{"compound": "tetragonal scandium telluride (Sc₈Te)", "space_group": "I4/mmm, No. 139", "method": "r²SCAN+rVV10", "mass density [g/cc]": 3.78, "ΔE vs. competing phases [meV/atom]": 133, "cohesive energy [eV/atom]": 4.21, "DOS(E_F) [per eV per atom]": 0.89}
{"compound": "cubic nickel silicide (Ni₇Si)", "space_group": "Fm-3m, No. 225", "method": "DFT (PBEsol)", "mass density [g/cc]": 8.78, "ΔE vs. competing phases [meV/atom]": 20, "DOS(E_F) [per eV per atom]": 1.34}
{"compound": "tetragonal nickel silicide (Ni₅Si₂)", "space_group": "P4/mmm, No. 123", "method": "r2SCAN meta-GGA", "mass density [g/cc]": 7.46, "ΔE vs. competing phases [meV/atom]": 48, "cohesive energy [eV/atom]": 5.09, "DOS(E_F) [per eV per atom]": 0.19, "lab value": "Ni5Si2 (hexagonal, P321): density = 7.58 g/cm³"}
{"compound": "K2P2S6", "space_group": "Immm", "method": "r²SCAN+rVV10", "mass density [g/cc]": 2.19, "ΔE vs. competing phases [meV/atom]": -46, "cohesive energy [eV/atom]": 3.54}
{"compound": "tetragonal CN₂Ti₆", "space_group": "P4₂/mnm, No. 136", "method": "r2SCAN meta-GGA", "mass density [g/cc]": 4.82, "ΔE vs. competing phases [meV/atom]": -3, "cohesive energy [eV/atom]": 6.26, "DOS(E_F) [per eV per atom]": 0.47}
{"compound": "Ba3In2O6", "space_group": "I4/mmm", "method": "r²SCAN+rVV10", "mass density [g/cc]": 6.49, "ΔE vs. competing phases [meV/atom]": -20, "cohesive energy [eV/atom]": 5.12}
{"compound": "LiAuI4", "space_group": "P21/c", "method": "r²SCAN+D4", "mass density [g/cc]": 5.80, "ΔE vs. competing phases [meV/atom]": -10}
{"compound": "orthorhombic La₃Cu₃In intermetallic", "space_group": "Cmcm, No. 63", "method": "r2SCAN meta-GGA", "mass density [g/cc]": 7.09, "ΔE vs. competing phases [meV/atom]": 34, "cohesive energy [eV/atom]": 3.99, "DOS(E_F) [per eV per atom]": 0.87}
{"compound": "cubic strontium vanadium oxide (Sr₆VO₈)", "space_group": "Fm-3m, No. 225", "method": "r2SCAN meta-GGA", "mass density [g/cc]": 4.67, "ΔE vs. competing phases [meV/atom]": 101, "cohesive energy [eV/atom]": 5.45}
{"compound": "hexagonal niobium aluminum carbide (Nb₃AlC₂)", "space_group": "P6₃/mmc, No. 194", "method": "DFT-LDA", "mass density [g/cc]": 7.03, "ΔE vs. competing phases [meV/atom]": -11, "DOS(E_F) [per eV per atom]": 0.28}
{"compound": "monoclinic Ba₂FNbO₉P₂", "space_group": "P2₁, No. 4", "method": "r2SCAN meta-GGA", "mass density [g/cc]": 4.27, "ΔE vs. competing phases [meV/atom]": -10, "cohesive energy [eV/atom]": 5.96}
{"compound": "monoclinic MgNaO₆WY", "space_group": "P2₁, No. 4", "method": "r2SCAN meta-GGA", "mass density [g/cc]": 6.05, "ΔE vs. competing phases [meV/atom]": -14, "cohesive energy [eV/atom]": 6.11}
{"compound": "trigonal Ge₂Sb₂Te₅", "method": "r²SCAN+rVV10", "mass density [g/cc]": 6.27, "ΔE vs. competing phases [meV/atom]": 29, "cohesive energy [eV/atom]": 2.99, "DOS(E_F) [per eV per atom]": 0.06, "lab value": "density = 6.441 g/cm³ (trigonal, X-ray density)"}
{"compound": "spinel CdIn2O4", "space_group": "Fd-3m", "method": "r²SCAN+rVV10", "mass density [g/cc]": 6.99, "ΔE vs. competing phases [meV/atom]": -8, "cohesive energy [eV/atom]": 4.30, "lab value": "density = 6.92 g/cm³ (spinel, powder)"}
{"compound": "orthorhombic SrAgSn intermetallic", "space_group": "Pnma, No. 62", "method": "r2SCAN meta-GGA", "mass density [g/cc]": 6.40, "ΔE vs. competing phases [meV/atom]": 33, "cohesive energy [eV/atom]": 3.19, "DOS(E_F) [per eV per atom]": 0.54}
{"compound": "cubic thallium manganese oxide (Tl₂Mn₂O₇)", "space_group": "Fd-3m, No. 227", "method": "r2SCAN meta-GGA", "mass density [g/cc]": 8.63, "ΔE vs. competing phases [meV/atom]": -21, "cohesive energy [eV/atom]": 4.25}
{"compound": "monoclinic AsHgSbSn", "space_group": "Cc, No. 9", "method": "r²SCAN+rVV10", "mass density [g/cc]": 6.89, "ΔE vs. competing phases [meV/atom]": 57, "cohesive energy [eV/atom]": 2.51, "DOS(E_F) [per eV per atom]": 0.01}
{"compound": "monoclinic potassium sodium cadmium oxide (KNaCdO₂)", "space_group": "C2/m, No. 12", "method": "r2SCAN meta-GGA", "mass density [g/cc]": 4.04, "ΔE vs. competing phases [meV/atom]": 22, "cohesive energy [eV/atom]": 3.04}
{"compound": "rhombohedral Sb₂SnTe₄", "space_group": "R-3m, No. 166", "method": "r²SCAN+rVV10", "mass density [g/cc]": 6.33, "ΔE vs. competing phases [meV/atom]": 0, "cohesive energy [eV/atom]": 2.87, "lab value": "density = 6.493 g/cm³ (trigonal, calculated from lattice parameters)"}
{"compound": "orthorhombic iron oxide (Fe₄O₅)", "space_group": "Cmcm, No. 63", "method": "r²SCAN+U", "mass density [g/cc]": 5.58, "ΔE vs. competing phases [meV/atom]": 68}
{"compound": "triclinic ordered Mg₃Sc₀.₁₂₅Al₁.₈₇₅N₄", "space_group": "P1, No. 1", "method": "r²SCANh", "mass density [g/cc]": 3.15, "ΔE vs. competing phases [meV/atom]": 116}
{"compound": "tetragonal lithium titanium nitride (LiTi₄N₄)", "space_group": "I4/m, No. 87", "method": "r2SCAN meta-GGA", "mass density [g/cc]": 4.46, "ΔE vs. competing phases [meV/atom]": 54, "cohesive energy [eV/atom]": 6.06, "DOS(E_F) [per eV per atom]": 0.35}
{"compound": "hexagonal CaAgBi intermetallic", "space_group": "P6₃mc, No. 186", "method": "r2SCAN meta-GGA", "mass density [g/cc]": 7.42, "ΔE vs. competing phases [meV/atom]": -26, "cohesive energy [eV/atom]": 3.06}
{"compound": "monoclinic ordered AgGaSe₀.₅S₁.₅", "space_group": "C2, No. 5", "method": "r2SCAN meta-GGA", "mass density [g/cc]": 4.94, "ΔE vs. competing phases [meV/atom]": 3, "cohesive energy [eV/atom]": 3.45}